| crystal | space group | case | theory | mean surface energy [J/m²] | mean tensile surface stress averaged over directions [N/m] |
|---|---|---|---|---|---|
| Rh2Al9 | P21/c | (001) surface, ending in half a plane of Rh over 2 Al and, on the other side, ending in half a plane of Rh over Al | r²SCAN | 1.63 | 1.1 |